First-principles data

## LiLa2FeO6 (R-3), substitutional lutetium impurity at the lanthanum site, on 1 of 8 sublattice sites
r²SCAN results
remark: not the ground state
M_tot per cell: 12 μB
largest single-site spin moment (m_max): 2.453 μB

## Ti2In (P6_3/mmc), (11-20)-oriented surface, 4.7 Å thick layer
GGA-PBEsol results
work function Φ: 4.3 eV

## FePdPt3 (Cm)
r²SCAN results
average nearest-neighbor distance around Pt (CN = 12): 2.755 angstrom
average nearest-neighbor distance around Pd (CN = 12): 2.756 angstrom

## RbAuC2 (P4/mmm), (110)-oriented surface, 6.3 Å thick layer
HSE12+SOC results
calculated lowest direct band-gap energy E_dir: 3.362 eV

## B1 indium monoselenide, substitutional lutetium impurity at the indium site, on 1 of 16 sublattice sites
r2SCAN+SOC results
DOS near EF (about ±0.4 eV): 0.401 states/eV per atom

## Sr2Fe2OS2F2 (I4/mmm), neutral native oxygen interstitial, 36-atom host supercell
r²SCAN results
remark: doubtful
M_tot per cell: 31.68 μB

## W3VS5Se3 (P3m1)
MVS results
DOS near EF (about ±0.4 eV): 0.117 states/eV per atom
electron spin polarization in an energy window around EF: -38.19 %
largest single-site spin moment (m_max): 0.948 μB

## CuAl2-type Ta2Ni (I4/mcm), Ag substituting for Ni, 1 in 8
optB86b-vdW results
remark: doubtful: it includes the strain energy of another functional's geometry
substitutional energy: 2.3 eV

## SrMgAl3Si (P3m1)
HSE results
DOS near EF (about ±0.4 eV): 0.286 states/eV per atom

## tetradymite (Bi2Te2S) (R-3m), Sb substituting for Bi, 1 in 14
rVV10 results
substitutional energy: 0.3 eV

## Nb3WSeTe7 (Cm), Sb substituting for Se, 1 in 4
rVV10 results
remark: doubtful: the cells may differ in a second way, such as a distortion that only some of them made, so their differences needn't come from the stated change
substitutional energy: 1.2 eV

## Cu2CdGeSe4 (Pc), neutral Cu-on-Ge antisite, 32-atom cell
r²SCAN results
avg. 1NN radial relaxation around the defect (+ outward, − inward): -0.023 angstrom
largest displacement magnitude among host-lattice atoms: 0.149 angstrom

## ordered RuGe0.5Si0.5 (Fm-3m), neutral silicon monovacancy, 32-atom simulation cell, with respect to the elemental phases
MACE-MPA-0 (machine-learned potential) results
ΔEf: 1.4 eV

## NaRhSe2 (R3m), substitutional chlorine impurity at the selenium site (site 1 of 2), with 25% chlorine
GGA-PBEsol results
remark: doubtful
M_tot per cell: 0.225 μB
largest single-site spin moment (m_max): 0.146 μB

## MgYCu (C2/m)
MGGAC results
DOS near EF (about ±0.4 eV): 0.655 states/eV per atom

## ordered Ba0.25Sr0.5Ca0.25MgCoGa2 (I4/mmm)
HSE results
DOS near EF (about ±0.4 eV): 0.422 states/eV per atom